Calculations on the W-Ir compound W7Ir (C2/m, No. 12) with r²SCAN yield a mean distance from the Ir site to its 14 nearest neighbours of 2.914 Å.